Task: estimate the rev-vdW-DF2//r2SCAN+rVV10 result for SiH3Cl adsorbate on a bare m-HfO2(-111) slab (coverage 0.76 per nm², intact) (remark: not checked against measurements; partly dissociated, with a bond stretched by over 18%; at best metastable, as a reacted form is lower in r2SCAN+rVV10).
Answer: adsorption energy, defined as E(adsorbate/surface) − E(surface) − E(free adsorbate) -1.33 eV

Q: What does HSE06 hybrid DFT give for a Si vacancy near the interface of HfO2/SiO2 on Si0.5Ge0.5(001) pseudomorphically strained to Si (7.4 Å into the Si0.5Ge0.5 from interface 1, the upper (001) face of Si0.5Ge0.5 against SiO2, at a site bonded to 4 Si) (remark: one site in one model; the defect moves or rebonds away from this site; its rebonding leaves an atom further out short of a bond; this method missed its lab check)?
A: The isotropic part of the 73Ge hyperfine tensor at the atom with the largest spin, charge state +1 is -148.9 MHz.